We ran r2SCAN+D4 on AsIn3S3 (Cm, #8) (+1.5% uniaxial strain along [001]) and found that its E_strained − E_unstrained is 0.962 meV atom⁻¹ and its applied uniaxial stress (σ > 0 for tension) is 0.742 GPa.
When AsMg2P3Sn2 (C2, #5) (+2.25% biaxial strain in the (001) plane) is calculated with PET-MAD-S 1.6 (machine-learned potential), the E_strained − E_unstrained is 6.768 meV atom⁻¹ and the mean in-plane normal stress in the tension-positive convention is 1.869 GPa.
When AgAuCs2Te2 (P-6m2, #187) (+0.5% uniaxial strain along [0001]) is calculated with BEEF-vdW, the E_strained − E_unstrained is 0.060 meV atom⁻¹ and the applied uniaxial stress (σ > 0 for tension) is 0.128 GPa.
We ran GAM on CuGaHg2Se4 (I-4, #82) (+0.75% shear strain between [110] and [001]) and found that its E_strained − E_unstrained is 0.120 meV atom⁻¹ and its τ is 0.185 GPa.
We ran DFT (LDA) on F2HNa3 (Immm, #71) (-1.6% uniaxial strain along [001]) and found that its E_strained − E_unstrained is 0.814 meV atom⁻¹ and its applied uniaxial stress (σ > 0 for tension) is -1.186 GPa.
We ran DFT (LDA) on beta-GaS (P63/mmc) (-2.25% uniaxial strain along [0001]) and found that its E_strained − E_unstrained is 1.408 meV atom⁻¹ and its applied uniaxial stress (σ > 0 for tension) is -0.790 GPa.
When Be2MgS4Zn (P-42m, #111) (+2% biaxial strain in the (001) plane, other dimensions held) is calculated with DFT (r2SCAN), the E_strained − E_unstrained is 7.391 meV atom⁻¹ and the mean in-plane normal stress in the tension-positive convention is 3.230 GPa.
When C4NbSi2Ta (P3m1, #156) (-4.5% biaxial strain in the (10-10) plane) is calculated with TM, the E_strained − E_unstrained is 70.89 meV atom⁻¹ and the mean in-plane normal stress in the tension-positive convention is -21.66 GPa.